Computed values

formula, case, method, remark, E_ads before reaction (negative = bound) [eV]
Si(111) with every top Si atom bearing a single Cl, "etch step (*Si)3SiCl + HCl(g) → (*Si)2SiCl2 + *SiH (HCl breaking the Si-Si back bond), 1.15 nm² cell", HSE06-D3(BJ)//r²SCAN+rVV10, not checked against measurements, -0.16